r²SCAN run on Li2CrO4·2H2O (P212121, no. 19) finished: atomic volume = 9.6 Å3/atom
GW (G₀W₀@r2SCAN) run on Lu4Hf3O12 (P-1, no. 2) finished: theoretical minimum vertical gap between the valence and conduction bands = 6.83 eV, QP weight at the VBM = 0.78, QP renormalization factor Z_CBM = 0.84, bandgap calculated with spin–orbit coupling (SOC) = 6.59 eV, theoretical lowest direct energy gap with spin–orbit effects = 6.68 eV
r²SCAN run on CuBSeS (I212121, no. 24) finished: conduction-band density-of-states effective mass = 0.88 m0, Nc at room temperature = 2.1e+19 cm⁻³, energy separation to the next conduction band = 0.96 eV, effective mass of holes = 0.87 m0, density of states effective mass of holes = 1.1 m0, effective valence band density of states (300 K) = 2.7e+19 cm⁻³
r²SCAN run on Ca3MnTa3N8 (R-3m, no. 166) finished: magnitude of the spin contribution to the manganese magnetic moment in the presence of SOC = 2.71 μB
r²SCAN run on Sc2Pd3Au2 (C2/m, no. 12) finished: mean imaginary part of the interband dielectric function from 800 to 2500 nm = 29
r²SCAN run on CaAl4S7 (Pmn21, no. 31) finished: density ρ = 2.22 g cm⁻³
r²SCAN run on Ti4ZnC2 (Cmcm, no. 63) finished: plasma energy ħω_p = 3.12 eV, √⟨v_F²⟩ = 3.16 ×10⁵ m/s, ρλ = 16.7 ×10⁻¹⁶ Ω m², ωp,min = 2.30 eV, ωp,max = 4.25 eV, product of bulk resistivity and mean free path (ρ0λ) along the optimal axis = 9.39 ×10⁻¹⁶ Ω m²
r2SCAN+rVV10 run on Au2GaTa2Se4 (P3m1, no. 156) finished: Ta 5d electron count per atom (filled states) = 3.9, Se 4p electron count per atom (filled states) = 4.4, DOS-weighted average of E − EF over occupied Se 4p states = -3.43 eV